Computed values

Calculations on the reaction AlEt3 → C6H14Al* + H* (by C-H scission; AlEt3 = triethylaluminium) on clean W(110) surface (simulation cell cross-section 1.13 nm²) with optB88-vdW//r²SCAN+rVV10 (remark: r2SCAN+rVV10 missed its lab check on barriers; a lower path may exist; a lower, reacted state exists) yield an E_TS − E_IS, with the adsorbed state as initial state (IS) of 0.39 eV.

Calculations on the etch step (*O)2SiF2 + PF5(g) → (*O)SiF3 + *OPF4 (PF5 breaking the Si-O back bond) on α-quartz SiO2(0001) with 9.7 geminal silanols per nm² (1.44 nm² cell) with rev-vdW-DF2//r²SCAN+rVV10 (remark: r2SCAN+rVV10 missed its lab check on barriers) yield an E(TS) − E(adsorbed reactants) of 3.03 eV, a transition-state energy minus the sum of the isolated reactant energies of 2.67 eV, a backward barrier of 0.46 eV and an overall activation energy (maximum energy increase from any state to any subsequent state) of 3.03 eV.

With optB88-vdW//r²SCAN+rVV10, we obtain for the reaction Cl* + SiH3Me → H* + SiH2MeCl (SiH3Me = methylsilane) on Si(100)-(2×1), with one Cl on each dimer atom (1.18 nm² cell) (remark: r2SCAN+rVV10 missed its lab check on barriers) an E_TS − E_IS, with the adsorbed state as initial state (IS) of 1.44 eV and a transition-state level, with the zero of energy at the separated reactants of 1.18 eV.

With RPBE//r²SCAN+rVV10, we obtain for the reaction Ge (adatom) + In (top layer) → Ge (top layer) + In (adatom) (an adatom's exchange into the top layer) on InN(10-10) clean surface (periodic surface cell, 1.61 nm²) (remark: not checked against measurements) an activation energy E_a of 0.70 eV and a reverse activation barrier E_a(rev) of 1.82 eV.

Calculations on the reaction O-H* + O-HfI3* → (O)2HfI2* + HI (later ligand exchange; following O-H* + HfI4 → O-HfI3* + HI; the grafted Hf is bonded to two O and one OH of the surface) on hydroxylated (-111) surface of monoclinic HfO₂, bearing 2.3 terminal and 2.3 bridging OH groups per square nanometre (periodic surface cell, 1.31 nm²) with r²SCAN+rVV10 (remark: this method missed its lab check on barriers) yield an activation energy E_a of 1.27 eV, a reverse activation barrier measured from the adsorbed final state of 0.18 eV and an energetic span δE, max(E_j − E_i) with state j after state i, desorption included of 1.94 eV.

Calculations on the etch step COF2(g) → COF (on 1 O and 1 Ti) + F (on 1 Ti) (COF2 breaking its C-F bond) on adsorbate-free anatase TiO₂(101) (supercell cross-section 1.16 nm²) with HSE06-D3(BJ)//r²SCAN+rVV10 (remark: not checked against measurements; the path starts from an adduct; the saddle covers only a later part of the step) yield an E(TS) − E(adsorbed reactants) of 0.50 eV, a transition-state energy minus the sum of the isolated reactant energies of -0.07 eV and an overall activation energy (maximum energy increase from any state to any subsequent state) of 0.50 eV.

Calculations on the ligand transfer F* + TiCl4 → Cl* + TiFCl3, which hands Cl to a top Ga atom (originally bonded to 3 F and 2 O; already with 1 Cl in place of as many F) on fluorine-passivated β-Ga₂O₃(010) with 11.6 fluorine atoms per nm² (1.37 nm^2 surface supercell) with HSE06-D3(BJ)//r²SCAN+rVV10 (remark: r2SCAN+rVV10 missed its lab check on barriers; a higher saddle may lie on the way; a lower path may exist; the surface is metastable, as it has a lower form) yield a forward activation barrier starting from the adsorbed reactant of 0.77 eV, a relative energy of the transition state, with the separated reactants as zero of -0.53 eV and a reverse reaction barrier with the products still adsorbed of 0.79 eV.

With HSE06-D3(BJ)//r²SCAN+rVV10, we obtain for the reaction H* + H* → H2(g) (recombinative desorption) at the two atoms of one dimer (Ge-H and Ge-H) on H-covered Ge(001)-2×1 (periodic surface cell, 2.56 nm²) (remark: r2SCAN+rVV10 missed its lab check on barriers) an activation energy E_a of 2.20 eV and a reverse activation barrier measured from the adsorbed final state of 0.88 eV.